Compound	Symmetry	Case	Functional	Remark	¹⁷⁷Hf Fermi contact hyperfine interaction [MHz]	Dipolar ¹⁷⁷Hf hyperfine coupling constant T (A∥ = a$_{iso}$ + 2T) [MHz]
monoclinic HfO2	P21/c	Al on Hf's site next to Sn on Hf's site, charge 0, spin 1/2, about C1 symmetry, nucleus: Hf with 7 O at 2.03 to 2.28 Å, 2.28 Å from the atom with the most spin	r2SCAN on HSE06 geometries	a lower, rearranged state exists; the isotropic part lacks core polarization	-15.5	-0.76